First-principles data

ordered Sr0.5Ca0.5MnO3 (space group C222_1, No. 20) by r²SCAN+U -> largest atomic moment 2.50 μB, lead of parallel spins over the best other order -42.5 meV per magnetic atom